Simulation summary

* FeCu2Al4(0001) surface in R-3m, 13.2-Å-thick slab: GGA-PBEsol average DOS within approximately ±0.2 eV of the Fermi level 0.415 states/eV per atom, spin polarisation of the electronic states near the Fermi level 32.76 %, maximum local spin moment 0.692 Bohr magnetons
* SrCaAg(001) surface in C2/m, 21.7-Å-thick slab: MS-PBEl average DOS within approximately ±0.2 eV of the Fermi level 0.799 states/eV per atom
* Pt4CuSn in C2/m, (100) surface, 4.4 Å film: BEEF-vdW (remark: doubtful) average DOS within approximately ±0.2 eV of the Fermi level 1.076 states/eV per atom
* TiNbMo4Ru2(11-20) surface in R-3m, 8.8-Å-thick slab: HISS average DOS within approximately ±0.2 eV of the Fermi level 0.595 states/eV per atom
* RuRh2Pt6(100) surface in C2/m, 8.2-Å-thick slab: DFT-LDA average DOS within approximately ±0.2 eV of the Fermi level 1.925 states/eV per atom
* HfAlC2(110) surface in P4/mmm, 9.0-Å-thick slab: HISS (remark: doubtful) average DOS within approximately ±0.2 eV of the Fermi level 0.433 states/eV per atom
* Hf6ZnSn2, (10-10) film, about 13 Å thick (on the ordered crystal's own axes), with In for the outermost Sn: GGA-PBEsol (remark: doubtful: the average over energy may be far from the value at the Fermi level itself, and can even change the other way) average DOS within approximately ±0.2 eV of the Fermi level 1.241 states/eV per atom
* Ca3Zn2Si4(010) surface in C2/m, 6.1-Å-thick slab: HSE12s (remark: doubtful: the cell's symmetry or starting geometry may have kept it from a lower structure) average DOS within approximately ±0.2 eV of the Fermi level 0.301 states/eV per atom